DFT results

formula; system; functional; average length of the bonds undergoing the stretching vibration [Å]
α-cristobalite SiO2(101) with 4.9 single silanols per nm²; "band of the Si-O stretch of O bonded to Hf and Si (mixed with the Hf-O stretch of O bonded to Hf and Si; one mode per cell) at the reacting site before the step Hf-O-H* + ZnEt2 → Hf-O-ZnEt* + C2H6 (earlier: HfCl4 binds at O-H and loses Cl as HCl, then H2O replaces the grafted group's Cl with OH, releasing HCl (three times)), 1.6 nm² cell"; rev-vdW-DF2; 1.621